Relaxed structures from a DFT study of the gas-phase abstraction Rh(MeCp)(chd) + O → Rh(cyclo[C(CH2)CHCHCHCH])(chd) + OH; chd: 1,3-cyclohexadiene

They can include metastable forms and fragments. Learned potentials proposed many of the starting structures.

The products' complex (12 C, 15 H, 1 O and 1 Rh atoms, triplet), relaxed in ωB97X-D3(BJ):
29
pbc="F F F"
Rh -0.084 -0.883 0.343
C 0.461 -2.082 3.326
H 1.415 -2.602 3.429
H -0.424 -2.503 3.808
H -0.333 -3.285 0.706
C 0.369 -0.885 2.568
C -0.833 -0.103 2.345
H -1.819 -0.337 2.744
C -0.502 0.986 1.505
H -1.193 1.755 1.166
C 0.9 0.912 1.202
H 1.454 1.612 0.577
C 1.447 -0.208 1.877
H 2.488 -0.53 1.86
C 0.409 -0.699 -1.761
H 0.736 -1.722 -1.961
C 1.311 0.402 -2.161
H 2.341 0.147 -2.429
C 0.888 1.673 -2.225
H 1.577 2.465 -2.539
C -0.502 2.071 -1.798
H -0.853 2.928 -2.395
H -0.443 2.446 -0.761
C -1.52 0.923 -1.888
H -2.396 1.139 -1.256
H -1.902 0.866 -2.925
C -0.957 -0.447 -1.579
H -1.651 -1.287 -1.681
O -0.383 -2.752 -0.096

The reactants' complex (12 C, 15 H, 1 O and 1 Rh atoms, triplet), relaxed in ωB97X-D3(BJ):
29
pbc="F F F"
Rh -0.178 -0.946 0.184
C 0.446 -2.342 3.108
H 1.317 -2.906 2.744
H 0.574 -2.168 4.188
H -0.447 -2.968 2.963
C 0.309 -1.039 2.376
C -0.9 -0.268 2.251
H -1.878 -0.556 2.637
C -0.598 0.905 1.514
H -1.311 1.68 1.234
C 0.792 0.876 1.189
H 1.332 1.625 0.611
C 1.363 -0.295 1.762
H 2.408 -0.597 1.707
C 0.395 -0.674 -1.892
H 0.714 -1.679 -2.177
C 1.333 0.435 -2.182
H 2.369 0.174 -2.417
C 0.935 1.714 -2.19
H 1.653 2.508 -2.425
C -0.463 2.118 -1.799
H -0.771 3.016 -2.359
H -0.446 2.427 -0.739
C -1.497 1.001 -2.003
H -2.397 1.197 -1.4
H -1.83 1.011 -3.059
C -0.977 -0.399 -1.752
H -1.689 -1.203 -1.956
O -0.558 -2.649 -0.119
